Calculations on the reactant complex of the gas-phase ligand exchange Ni(CH2CHCH2)Cp + Ga(CH3)3 → Ni(CH3)Cp + Ga(CH2CHCH2)(CH3)2 (total electron spin 0) with ωB97X-D3(BJ) yield a distance between the Ga and C atoms that become bonded in the reaction of 3.53 Å and a Ga-C MBO (bond formed on reaction) of 0.00.
With ωB97X-D3(BJ), we obtain for gaseous GaMe2(iPr-amd)⁺ (doublet, cation of: (N,N'-diisopropylacetamidinato)dimethylgallium) a centre-to-ligand Ga–C distance of 1.946 Å, a centre-to-ligand Ga–N distance of 2.126 Å, a carbon–gallium–carbon angle of 137 deg, a C–Ga–N angle of 108 deg and a nitrogen–gallium–nitrogen angle of 61 deg.